{"formula": "amorphous In-Ga-Zn-O (In:Ga:Zn = 2:3:1)", "case": "O atom (bonded to 1 In and 2 Ga; 3.48 Å from the defect) at an O vacancy (charge +2; the missing O was bonded to 2 Ga and 1 Zn; nearest metals Ga at 1.7 Å, Ga at 2.3 Å, Zn at 2.5 Å, Ga at 3.4 Å and Zn at 3.7 Å)", "xc": "r²SCAN", "remark": "such values missed their lab check; a learned potential made the glass; includes a lasting rearrangement of the glass", "C_Q(¹⁷O) [MHz]": -4.07, "asymmetry parameter η of the electric field gradient tensor": 0.66}
{"formula": "a-InZnO (In:Zn = 1:1)", "case": "O atom (bonded to 3 In and 1 Zn; to 2 In and 1 Zn without the defect; 3.24 Å from the defect) at an O vacancy (charge +2; the missing O was bonded to 2 In and 2 Zn; nearest metals In at 2.1 Å, In at 2.2 Å, Zn at 2.4 Å, Zn at 2.7 Å and Zn at 3.3 Å)", "xc": "HSE06 on r2SCAN geometries", "remark": "such values missed their lab check; a learned potential made the glass", "C_Q(¹⁷O) [MHz]": 1.67}
{"formula": "a-GaZnO (Ga:Zn = 5:1)", "case": "O atom (of a hydroxyl; neighbours Ga at 1.93 Å (which has 5 O), Ga at 2.11 Å (4 O); H at 0.968 Å; 0.97 Å from the defect) at interstitial H (charge -1; as a hydroxyl; nearest metals Ga at 2.4 Å, Ga at 2.6 Å, Zn at 2.7 Å, Ga at 3.0 Å and Ga at 3.2 Å)", "xc": "LAK on r2SCAN geometries", "remark": "such values missed their lab check; a learned potential made the glass; metals trap two of the electrons; includes a lasting rearrangement of the glass", "C_Q(¹⁷O) [MHz]": 7.60, "asymmetry parameter η of the electric field gradient tensor": 0.83}
{"formula": "amorphous In-Ga-Zn-O (In:Ga:Zn = 1:1:2)", "case": "O atom (bonded to 3 In and 1 Zn; 2.69 Å from the defect) at interstitial H (charge -1; as H on metal; nearest metals Ga at 1.7 Å, In at 1.9 Å, Zn at 2.8 Å, Zn at 2.9 Å and Zn at 3.2 Å)", "xc": "r²SCAN", "remark": "such values missed their lab check; a learned potential made the glass; usually not the lowest form at this charge", "C_Q(¹⁷O) [MHz]": -2.35, "asymmetry parameter η of the electric field gradient tensor": 0.77}
{"formula": "amorphous In-Ga oxide (In:Ga = 1:2)", "case": "O atom (bonded to 2 In and 2 Ga; 3.03 Å from the defect) at interstitial H (charge -1; as H on metal; nearest metals Ga at 1.6 Å, In at 2.1 Å, Ga at 2.8 Å, Ga at 2.8 Å and Ga at 2.8 Å)", "xc": "r²SCAN", "remark": "such values missed their lab check; a learned potential made the glass; usually not the lowest form at this charge", "C_Q(¹⁷O) [MHz]": -1.36, "asymmetry parameter η of the electric field gradient tensor": 0.44}
{"formula": "amorphous In-Ga-Zn oxide (In:Ga:Zn = 5:1:6)", "case": "O atom (bonded to 3 In and 1 Zn; 2.90 Å from the defect) at an O vacancy holding one H (charge -1; as H on metal; the missing O was bonded to 3 In and 1 Ga; nearest metals In at 2.2 Å, In at 2.6 Å, Ga at 2.7 Å, In at 2.8 Å and In at 3.3 Å)", "xc": "LAK on r2SCAN geometries", "remark": "such values missed their lab check; a learned potential made the glass; it may ionize in a larger cell; metals trap two of the electrons, and in HSE06 such forms are almost never as stable as charge +1", "C_Q(¹⁷O) [MHz]": -2.78}
{"formula": "a-GaZnO (Ga:Zn = 1:1)", "case": "O atom (bonded to 1 Ga and 2 Zn at 1.82 to 1.96 Å), quenched sample no. 3, free of defects", "xc": "LAK on r2SCAN geometries", "remark": "such values missed their lab check; a learned potential made the glass", "C_Q(¹⁷O) [MHz]": 4.55}
{"formula": "amorphous In-Ga-Zn oxide (In:Ga:Zn = 5:1:3)", "case": "O atom (bonded to 1 In, 1 Ga and 2 Zn at 1.98 to 2.16 Å), defect-free, quenched sample 5", "xc": "r2SCAN with semicore states", "remark": "such values missed their lab check; a learned potential made the glass", "C_Q(¹⁷O) [MHz]": 2.26}
{"formula": "amorphous Ga-Zn oxide (Ga:Zn = 1:2)", "case": "O atom (bonded to 2 Ga and 1 Zn; 3.84 Å from the defect) at interstitial H (charge -1; as H on metal; nearest metals Zn at 1.6 Å, Zn at 2.0 Å, Zn at 2.4 Å, Ga at 2.5 Å and Ga at 2.9 Å)", "xc": "LAK on r2SCAN geometries", "remark": "such values missed their lab check; a learned potential made the glass; usually not the lowest form at this charge; includes a lasting rearrangement of the glass", "C_Q(¹⁷O) [MHz]": 5.63}
{"formula": "a-InGaO (In:Ga = 1:1)", "case": "O atom (bonded to 2 In and 2 Ga; 3.17 Å from the defect) at an O vacancy with one H 3.2 Å away (charge -1; as H on metal; the missing O was bonded to 3 In and 1 Ga; the metals nearest to the vacant site are Ga at 1.7 Å, In at 1.8 Å, In at 2.5 Å, Ga at 3.6 Å and Ga at 3.7 Å)", "xc": "LAK on r2SCAN geometries", "remark": "such values missed their lab check; a learned potential made the glass; metals trap two of the electrons, and in HSE06 such forms are almost never as stable as charge +1", "C_Q(¹⁷O) [MHz]": 2.17}
{"formula": "Ga₂O₃ in the amorphous phase", "case": "O atom (bonded to 4 Ga; to 3 Ga without the defect; 3.95 Å from the defect) at an O vacancy holding one H (charge +1; as H on metal; the missing O was bonded to 3 Ga; nearest metals Ga at 1.8 Å, Ga at 2.2 Å, Ga at 2.3 Å, Ga at 3.1 Å and Ga at 3.6 Å)", "xc": "LAK on r2SCAN geometries", "remark": "such values missed their lab check; a learned potential made the glass; the sign means little, as η is near 1", "C_Q(¹⁷O) [MHz]": -2.18}
{"formula": "amorphous In-Ga-Zn-O (In:Ga:Zn = 3:2:1)", "case": "O atom (bonded to 2 Ga and 1 Zn; 3.82 Å from the defect) at an O vacancy (charge 0; the missing O was bonded to 3 In and 1 Zn; nearest metals In at 1.9 Å, Zn at 1.9 Å, In at 2.1 Å, In at 3.2 Å and Zn at 3.5 Å)", "xc": "LAK on r2SCAN geometries", "remark": "such values missed their lab check; a learned potential made the glass; it may ionize in a larger cell", "C_Q(¹⁷O) [MHz]": 4.68}